DFT results

When tetragonal Mn4Pt5Rh4 (No. 87) is calculated with DFT (r2SCAN), the theoretical E_g^SOC is 0.00 eV.

When tetragonal MnRh6Ta (No. 123) is calculated with DFT (r2SCAN), the theoretical E_g^SOC is 0.00 eV.

When cubic F12KTl4 (No. 204) is calculated with DFT (r2SCAN), the theoretical E_g^SOC is 0.00 eV.

When hexagonal CuTa2Zn3 (No. 194) is calculated with DFT (r2SCAN), the theoretical E_g^SOC is 0.00 eV.

When monoclinic Ba2Bi2Pt (No. 12) is calculated with hybrid DFT (HSE06), the theoretical E_g^SOC is 0.00 eV.

We ran hybrid DFT (HSE06) on NaLiAg2Cl4 (Pmn21) and found that its theoretical E_g^SOC is 2.80 eV.

We ran hybrid DFT (HSE06) on Ca2As2Te (I4/mmm) and found that its theoretical E_g^SOC is 0.00 eV.

We ran DFT (r2SCAN) on monoclinic PtSn3Y3 (No. 12) and found that its theoretical E_g^SOC is 0.00 eV.

We ran DFT (r2SCAN) on tetragonal CrIr3La2P4 (No. 115) and found that its theoretical E_g^SOC is 0.00 eV.

We ran DFT (r2SCAN) on tetragonal Ni2PtW (No. 119) and found that its theoretical E_g^SOC is 0.00 eV.

We ran DFT (r2SCAN) on tetragonal GaPt12Sn3 (No. 123) and found that its theoretical E_g^SOC is 0.00 eV.

When tetragonal Al2Si3U3 (No. 108) is calculated with DFT (r2SCAN), the theoretical E_g^SOC is 0.00 eV.

We ran hybrid DFT (HSE06) on tetragonal AsScTe (No. 129) and found that its theoretical E_g^SOC is 0.00 eV.

When VWO4 (Pbcn) is calculated with r²SCAN+U, the theoretical E_g^SOC is 0.00 eV.

We ran DFT (r2SCAN) on Ca2Ir3CuSi4 (P-4m2) and found that its theoretical E_g^SOC is 0.00 eV.

We ran DFT (r2SCAN) on Tl3O4 (Fd-3m) and found that its theoretical E_g^SOC is 0.00 eV.

When trigonal HfTe10Ti4 (No. 164) is calculated with hybrid DFT (HSE06), the theoretical E_g^SOC is 0.00 eV.

We ran r²SCAN+U on NiPtTaO6 (P42nm) and found that its theoretical E_g^SOC is 0.00 eV.

When rhombohedral Ba8Pt3Rh (No. 166) is calculated with r²SCAN+rVV10, the theoretical E_g^SOC is 0.00 eV.

We ran DFT (r2SCAN) on tetragonal TaVW6 (No. 123) and found that its theoretical E_g^SOC is 0.00 eV.

When orthorhombic NiTe2Ti (No. 53) is calculated with hybrid DFT (HSE06), the theoretical E_g^SOC is 0.00 eV.

When KMo3Te3 (P63/m) is calculated with hybrid DFT (HSE06), the theoretical E_g^SOC is 0.00 eV.

When cubic Al16Pt7Zr6 (No. 225) is calculated with DFT (r2SCAN), the theoretical E_g^SOC is 0.00 eV.

We ran DFT (r2SCAN) on rhombohedral Ga2IrSc4Zn (No. 166) and found that its theoretical E_g^SOC is 0.00 eV.